## Lu2O3 (Ia-3)
r2SCAN results
isochoric specific heat at 298 K: 0.253 J/(g K)

## MgZnSeS (#156)
r2SCAN results
isochoric specific heat at 298 K: 0.453 J/(g K)

## SrCuScS3 (#63)
r2SCAN results
isochoric specific heat at 298 K: 0.472 J/(g K)

## Mg14NiCoO16 (#47)
r2SCAN+U results
isochoric specific heat at 298 K: 0.832 J/(g K)

## ZnSnSbP (#9)
r2SCAN+rVV10 results
isochoric specific heat at 298 K: 0.275 J/(g K)

## MnPS3 (R-3)
r2SCAN+rVV10 results
isochoric specific heat at 298 K: 0.586 J/(g K)

## Fe4O5 (Cmcm)
r2SCAN+U results
isochoric specific heat at 298 K: 0.596 J/(g K)

## TlHg5Cl11 (#12)
r2SCAN+rVV10 results
isochoric specific heat at 298 K: 0.253 J/(g K)